formula & method & remark & result \\
\hline
asymmetric 41.0° grain boundary (1 -11 7)/(3 -3 1) (Σ57) in bcc Mo & r²SCAN & - & ΔV/A 0.23 Å; d$_{min}$(Mo-Mo) 2.40 Å \\
RuAl grain boundary (CsCl prototype, asymmetric tilt, rotation axis [110], rotation angle 90.0°, GB planes ($\bar{1}$ 1 0)/(0 0 $\bar{1}$)) & r²SCAN & without spin, though a magnetic state lies lower & ΔV/A 0.33 Å; d$_{min}$(Al-Al) 2.67 Å; minimum Al-Ru distance 2.37 Å; d$_{min}$(Ru-Ru) 2.38 Å \\
asymmetric 53° grain boundary (-3 -15 1)/(-1 -15 3) in C49 ZrSi2 & r²SCAN & a lower structure may exist & ΔV/A 0.26 Å; d$_{min}$(Si-Si) 2.31 Å; minimum Si-Zr distance 2.60 Å; d$_{min}$(Zr-Zr) 3.02 Å \\
asymmetric 26.5° grain boundary (7 -12 4)/(-13 -6 2) (Σ19) in fcc Ir & r²SCAN & - & ΔV/A 0.40 Å; d$_{min}$(Ir-Ir) 2.41 Å \\
asymmetric 52.2° grain boundary (5 -11 3)/(-5 -9 7) (Σ31) in fluorite CoSi2 & r²SCAN & may depend on the cell's size & ΔV/A 0.16 Å; d$_{min}$(Si-Si) 2.40 Å; minimum Si-Co distance 2.16 Å; d$_{min}$(Co-Co) 2.47 Å \\
the asymmetric 48° grain boundary (0 -1 0)/(3 -2 0) in δ-Ni2Si & r²SCAN & may depend on the cell's size & ΔV/A 0.16 Å; d$_{min}$(Si-Si) 2.50 Å; minimum Si-Ni distance 2.17 Å; d$_{min}$(Ni-Ni) 2.31 Å \\
($\bar{6}$ 6 5)/($\bar{7}$ 7 1) asymmetric tilt grain boundary with a 24.7° misorientation about [110] in fcc Cu & r²SCAN & a lower structure may exist; may depend on the cell's size & ΔV/A 0.30 Å; d$_{min}$(Cu-Cu) 2.34 Å \\
asymmetric 48.6° grain boundary (2 -5 0)/(-14 -1 8) (Σ87) in L12 Al3Sc & r²SCAN & - & ΔV/A 0.48 Å; d$_{min}$(Al-Al) 2.52 Å; minimum Al-Sc distance 2.67 Å; d$_{min}$(Sc-Sc) 3.08 Å \\
asymmetric 91° (9 $\bar{1}$ 2)/(0 1 $\bar{5}$) interface in a bicrystal of C11b MoSi$_2$ & r²SCAN & - & ΔV/A 0.38 Å; d$_{min}$(Si-Si) 2.35 Å; minimum Si-Mo distance 2.42 Å; d$_{min}$(Mo-Mo) 2.68 Å \\
asymmetric 41.0° grain boundary (1 -11 7)/(3 -3 1) (Σ57) in fcc Rh & r²SCAN & - & ΔV/A 0.34 Å; d$_{min}$(Rh-Rh) 2.35 Å \\
asymmetric 46.4° grain boundary (12 -11 5)/(16 -3 -5) (Σ29) in CsCl-type NiAl & r²SCAN & - & ΔV/A 0.26 Å; d$_{min}$(Al-Al) 2.55 Å; minimum Al-Ni distance 2.26 Å; d$_{min}$(Ni-Ni) 2.39 Å \\
the asymmetric 44° grain boundary (0 1 -3)/(0 2 -1) in MnP-type NiSi & r²SCAN & - & ΔV/A 0.07 Å; d$_{min}$(Si-Si) 2.37 Å; minimum Si-Ni distance 2.21 Å; d$_{min}$(Ni-Ni) 2.51 Å \\
asymmetric 68° (1 $\bar{3}$ 10)/(1 $\bar{1}$ $\bar{6}$) bicrystal boundary in Ru$_2$Al$_3$ (Os$_2$Al$_3$ prototype) & r²SCAN & a lower structure may exist & ΔV/A 0.32 Å; d$_{min}$(Al-Al) 2.38 Å; minimum Al-Ru distance 2.32 Å; d$_{min}$(Ru-Ru) 2.58 Å \\
asymmetric 58° grain boundary in hexagonal close-packed ruthenium with boundary planes (5 $\bar{7}$ 2 11)/(5 $\bar{3}$ $\bar{2}$ $\bar{1}$) & r²SCAN & - & ΔV/A 0.31 Å; d$_{min}$(Ru-Ru) 2.27 Å \\
1/2[1 $\bar{1}$ 1](3 1 0) APB in IrAl (CsCl structure) & r²SCAN & - & ΔV/A 0.27 Å; d$_{min}$(Al-Al) 2.77 Å; minimum Al-Ir distance 2.47 Å; d$_{min}$(Ir-Ir) 2.78 Å \\
asymmetric 35.4° grain boundary (1 -4 1)/(-11 -4 5) (Σ27) in bcc Nb & r²SCAN & may depend on the cell's size & ΔV/A 0.14 Å; d$_{min}$(Nb-Nb) 2.51 Å \\
asymmetric 48.9° grain boundary (1 -4 0)/(-10 -2 7) (Σ51) in fluorite AuAl2 & r²SCAN & - & ΔV/A 0.21 Å; d$_{min}$(Al-Al) 2.57 Å; minimum Al-Au distance 2.44 Å; d$_{min}$(Au-Au) 2.72 Å \\
the Ni-rich antiphase boundary on (1 1 1) with displacement vector 1/2[1 0 0] in fluorite NiSi2 & r²SCAN & - & excess volume per area (against the perfect crystal with as many atoms) -0.34 Å; d$_{min}$(Si-Si) 2.66 Å; minimum Si-Ni distance 2.29 Å; d$_{min}$(Ni-Ni) 2.77 Å \\
the intrinsic stacking fault on (1 1 1) with displacement vector 1/6[1 1 -2] in fcc Au & r²SCAN & - & ΔV/A 0.05 Å; d$_{min}$(Au-Au) 2.91 Å \\
asymmetric 33.6° grain boundary (-2 -13 5)/(-3 -3 2) (Σ33) in CsCl-type RhAl & r²SCAN & - & ΔV/A 0.43 Å; d$_{min}$(Al-Al) 2.54 Å; minimum Al-Rh distance 2.39 Å; d$_{min}$(Rh-Rh) 2.58 Å \\
the asymmetric 50.1° grain boundary (2 -3 0)/(-2 8 -7) (Σ39) in bcc W & r²SCAN & - & ΔV/A 0.31 Å; d$_{min}$(W-W) 2.43 Å \\
asymmetric 39° (2 $\bar{1}$ 2)/(3 $\bar{7}$ 14) interface in a bicrystal of C11b WSi$_2$ & r²SCAN & a lower structure may exist & ΔV/A 0.43 Å; d$_{min}$(Si-Si) 2.30 Å; minimum Si-W distance 2.38 Å; d$_{min}$(W-W) 2.78 Å \\